| crystal | case | method | shortest bond length of Si at its most favourable position at the domain wall [Å] | Bader charge on Si at the lowest-energy domain-wall site [e] | shortest silicon bond in the energetically preferred domain [Å] | Bader atomic charge of Si in the domain where it is most stable [e] |
|---|---|---|---|---|---|---|
| Si_Al at the 180° (21-30) domain wall in wurtzite AlN | IDB*, kink density 1 per 2.5 cells, wall displacement via kink migration, charge +1, wall coverage one defect per 82 Å² | r2SCAN+rVV10 | 1.76 | 3.16 | 1.77 | 3.15 |